Calculated properties

| formula | symmetry | system | method | remark | defect formation energy [eV] |
|---|---|---|---|---|---|
| triclinic Zr7C2N5 | P-1 | neutral N antisite on the C site (N_C), 28-atom supercell, elemental reference states | DFT-HSE06 | doubtful: it includes the strain energy of another functional's geometry | -1.43 |